DFT results

Na + Ge system (two neutral atoms in free space), zero of energy at infinitely separated atoms, lowest electronic state obtained / scalar-relativistic PBE0 (remark: not checked against measurements) / interaction potential at an internuclear distance of 1.6 Å 5.762 eV / interaction potential at an internuclear distance of 1.8 Å 2.375 eV / interaction potential at an internuclear distance of 2 Å 0.449 eV / interaction potential at an internuclear distance of 2.2 Å -0.591 eV / interaction potential at an internuclear distance of 2.4 Å -1.098 eV
the reaction Ti(NH)F4* → Ti(HF)NF3* on N/Ti-terminated TiN(100) / rev-vdW-DF2 (remark: this method missed its lab check) / ETS − EIS, with the adsorbed reactant as initial state 1.85 eV
(111)-oriented CoSi2 with a bare surface ending in the atomic planes Si, Co, Si, Cl atom (in Cl2Si; bonded to Si; one of 2 alike) of reacted SiHCl3 (split into Cl2Si (on Co and Si), H (on Si) and Cl (on Co and Si)), 0.91 nm⁻² coverage / RPBE ΔSCF on r²SCAN+rVV10 geometries (remark: its lab check passed, but had no case like this; other products may be lower) / EB(Cl 2p3/2) (EF = 0, calibrated to one experimental line) 199.15 eV
gas-phase dissociation Cp → C5H4 (SMILES [C]1C=CC=C1) + H, parent molecule: cyclopentadienyl radical / r²SCAN-D4//ωB97X-D3(BJ) (remark: not checked against measurements) / bond cleavage energy at 0 K 4.65 eV
the gas-phase reaction BiH2Cl → BiH + HCl / CCSD(T)//PBE0-D3(BJ) (remark: not checked against measurements; spin-orbit coupling is treated only roughly) / enthalpy of reaction at 298 K 65.0 kJ/mol
the reaction CH2CH* → CH2C* + H* on Pt(111) / harmonic transition-state theory on RPBE//rev-vdW-DF2 / log10(kf/s⁻¹) at 200 °C 7.9 / log10(kf/s⁻¹) at 300 °C 8.8 / log10(kf/s⁻¹) at 400 °C 9.5 / log10 of the reverse reaction rate per site in s⁻¹ at unit coverages and 300 °C 6.3
the gas-phase dissociation Hf(NHMe)(OMe)3 → Hf(NHMe)(OMe)2 + OCH3 / r²SCAN-D4//ωB97X-D3(BJ) (remark: not checked against measurements) / bond cleavage energy at 0 K 4.85 eV
amorphous oxide with a metal composition of In:Ga:Zn = 1:3:2, Zn atom (bonded to 4 O at 1.95 to 2.02 Å), sample 5, generated by quenching, no defect introduced / HSE06 on r²SCAN geometries (remark: such values missed their lab check; a learned potential made the glass) / C_Q (e²qQ/h) of ⁶⁷Zn 24.9 MHz
NbNiP (Pnma), DFT-r2SCAN optimised structure, b0 < a0 < c0 / LAK + Boltzmann transport with a constant mean free path (remark: not checked against measurements) / transverse orbital magnetoresistance ratio averaged over three axes for field times mean free path of 100 T nm 6.9 % / transverse orbital magnetoresistance ratio averaged over three axes for field times mean free path of 1000 T nm 180 % / longitudinal orbital magnetoresistance Δρ/ρ at Bℓ = 100 T nm, averaged over three axes 3.8 % / longitudinal orbital magnetoresistance Δρ/ρ at Bℓ = 1000 T nm, averaged over three axes 41 %
amorphous In-Ga-Zn oxide (In:Ga:Zn = 2:1:1), O atom (bonded to 1 In, 1 Ga and 2 Zn; 3.34 Å from the defect) at an O vacancy holding one H (charge +1; as H on metal; the missing O was bonded to 3 In and 1 Zn; nearest metals Zn at 1.9 Å, In at 2.2 Å, In at 2.4 Å, In at 2.6 Å and In at 3.5 Å) / LAK on r²SCAN geometries (remark: such values missed their lab check; a learned potential made the glass) / ¹⁷O quadrupolar coupling constant C_Q 2.25 MHz
cubic zinc(II) selenide, B dopant on a Zn site, 1×10²⁰ cm⁻³ of defects in the +1 charge state, neglecting phonon-carrier scattering / r²SCAN + T-matrix and Boltzmann transport (remark: this method missed its lab check on dopants that give free carriers; the defect's scattering is probably a little low) / average phonon-defect scattering rate at 0.5 THz 0.034 ns⁻¹ / average phonon-defect scattering rate at 1 THz 0.80 ns⁻¹ / average phonon-defect scattering rate at 1.5 THz 7.6 ns⁻¹ / average phonon-defect scattering rate at 2 THz 31 ns⁻¹ / average phonon-defect scattering rate at 3 THz 73 ns⁻¹
Si-doped InGaZnO4 (R3m, 6.25% of Zn sites, 7.7×10²⁰ cm⁻³), Ga/Zn layer-ordered crystal, periodic neutral dopants on Cs sites, pristine r2SCAN cell, no SOC / r²SCAN (remark: not checked against measurements) / Fermi energy measured from the bottom of the conduction band 1.409 eV
cyclo[CH(CH3)CH2CH2CH2CH2]/PtSi(011), Si-terminated (axes b < a < c) / detailed balance with unit sticking on rev-vdW-DF2 (remark: this method missed its lab check on binding energies) / lg(k_des/s⁻¹) at T = 200 °C 11.4 / lg(k_des/s⁻¹) at T = 300 °C 12.2 / lg(k_des/s⁻¹) at T = 400 °C 12.7
4H-SiC:As (P63mc, [As] = 3.0×10²¹ cm⁻³, 6.25% of Si sites), neutral dopant in a periodic supercell, quasi-cubic site with 4 C neighbors, undoped r2SCAN lattice parameters, 3m site symmetry, without SOC / HSE06 on r²SCAN geometries (remark: not checked against measurements; another form is close in energy, and other methods may prefer it; the Fermi level is uncertain) / Fermi energy measured from the bottom of the conduction band 0.418 eV
AlHBr_ads → AlH_ads + Br_ads on aluminum-terminated Al3Ti(110) / optB88-vdW//rev-vdW-DF2 (remark: the same calculation in rev-vdW-DF2 missed its lab check; the top lies below the separated reactants or products) / ETS − EIS, with the adsorbed reactant as initial state 0.22 eV
Si(100)-(2×1):Br with one Br per dimer Si atom, one impact of a neutral 25 eV Ar atom, incident along the normal, on a line that passes 0.53 Å from Si 2.5 Å below the top and 1.39 Å from Si 3.8 Å below the top, slab at 0 K, at the moment of the greatest force on the projectile / r²SCAN (remark: not checked against measurements; one trajectory, not a mean) / PE vs. resting slab + distant projectile 13.03 eV
product-side complex along the gas-phase abstraction path from TaCl5 + CH3 to TaCl4 + CH3Cl, 2S+1 = 2 / PBE0-D3(BJ)//ωB97X-D3(BJ) (remark: not checked against measurements; strong spin-orbit coupling is left out) / ΔH(298 K) relative to separated reactants -33.4 kJ/mol
Al-doped rutile TiO2 with 1 Al replacing Ti and 1 interstitial Li per 8 formula units, lowest-energy configuration found, relaxed to zero stress, space group P1, parent rutile axes with a ≤ b / LDA (remark: not checked against measurements; the cell is polar, so this may be a frozen ferroelectric's response; undoped rutile TiO2 comes out much too soft; includes local shifts around the defects) / P_ionic from formal oxidation states 6.3 μC/cm2
reaction MoO2Br2(g) + 3/2 N2H4(g) → Mo(s) + 3/2 N2(g) + 2 HBr(g) + 2 H2O(g) / optB88-vdW//rev-vdW-DF2 (remark: this method missed its lab check, putting depositions too far uphill) / ΔE_elec of reaction 0.47 eV / reaction free energy at 200 °C with each gas at 1 bar -1.85 eV / reaction free energy at 300 °C with each gas at 1 bar -2.25 eV / reaction free energy at 400 °C with each gas at 1 bar -2.66 eV
NbBr4 (C2/m) / optB88-vdW//rev-vdW-DF2 (remark: not checked against measurements) / heat of formation (from solid Nb and Br₂ gas) -1.24 eV/atom
fcc metallic silver, Rh on a lattice site (RhAg) / r²SCAN (remark: the same calculation in PBEsol missed its lab check) / relaxation volume -4.7 Å³ / slope of the defect formation energy versus biaxial strain in the (111) plane (tensile positive) 33 meV/% / slope of defect formation energy vs. axial tensile strain, uniaxial stress in the [100] direction 4 meV/%
YPd (Cmcm) / TASK (remark: not checked against measurements) / Sharvin conductance per unit area through the (001) plane 0.742 ×10¹⁵ S/m² / Sharvin conductance per unit area through the (100) plane 0.579 ×10¹⁵ S/m² / Sharvin conductance per unit area through the (010) plane 0.403 ×10¹⁵ S/m² / Sharvin conductance per unit area through the (110) plane 0.580 ×10¹⁵ S/m² / Sharvin conductance per unit area through the (101) plane 0.694 ×10¹⁵ S/m² / Sharvin conductance per unit area through the (011) plane 0.698 ×10¹⁵ S/m²
the gas-phase dissociative electron attachment e⁻ + SnF3(OH) → SnF3 + OH⁻ / ωB97M-V//ωB97X-D3(BJ) (remark: not checked against measurements) / 0 K thermochemical limit for the reaction 1.90 eV
cobalt monosilicide (P213), Co vacancy (VCo) / PBEsol + dilute-defect thermodynamics (remark: the same calculation in r2SCAN missed its lab check on diffusion in compounds) / effective formation energy at 300 °C in the stoichiometric crystal 1.35 eV / E_f^eff (300 °C, 0.2 at.% excess Co) 2.03 eV / E_f^eff (300 °C, 0.2 at.% excess Si) 0.00 eV